Crystal	Symmetry	Case	Method	log10 valence-band hole density (cm⁻³, T = 700 K)	Fermi energy EF above the valence band maximum at 700 K [eV]
AgBe₂AlO₄	P-3m1	put: acceptor, on: anion, density: 19, kelvin: 700, level: hse06-edges	py-sc-fermi, on r2SCAN+rVV10's energies with HSE06's band edges	11.4	1.34